DFT results

crystal & system & theory & remark & shortest Co-Ga bond length between adsorbate and surface [angstrom] & shortest O-Ga bond length between adsorbate and surface [angstrom] & shortest C-N bond length between adsorbate and surface [angstrom] & largest change in Co-C bond length on adsorption [angstrom] & largest change in C-O bond length on adsorption [angstrom] & largest Δd(Co-Co) on adsorption [angstrom] \\
\hline
dicobalt hexacarbonyl tert-butylacetylene adsorbed on bare GaN(10-10) & coverage 0.55 per nm², intact & r2SCAN+rVV10 & at best metastable, as a reacted form is lower in r2SCAN+rVV10 & 2.56 & 2.10 & 1.39 & 0.208 & 0.119 & 0.106 \\